First-principles data

Compound & Method & Remark & Result \\
\hline
single Ru adatom at a B step (with a triangular microfacet) of Ru(0001), with W in every third edge site & r2SCAN+rVV10 & this method missed its lab check on barriers; the slab's magnetism may be an artefact; the added element's arrangement is assumed & hopping activation energy on the upper side of the step, on the terrace 0.562 eV; Ehrlich-Schwoebel (ES) barrier, exchange mechanism, as descent saddle minus terrace saddle 0.230 eV \\
a single Cr adatom at a close-packed step of Rh(100) & DFT (PBEsol) & the same calculation in r2SCAN+rVV10 missed its lab check on barriers; functionals disagree on its spin & hopping activation energy on the upper side of the step, on the terrace 0.848 eV; migration barrier along the step bottom, by hopping 0.656 eV; interlayer hopping barrier E$_a$, upper step edge → lower terrace 1.178 eV; additional step-edge barrier for hopping down, taken as descent saddle energy minus terrace saddle energy 0.552 eV; interlayer diffusion barrier by the exchange (push-out) mechanism, from the upper step edge 0.531 eV; Ehrlich-Schwoebel (ES) barrier, exchange mechanism, as descent saddle minus terrace saddle -0.095 eV \\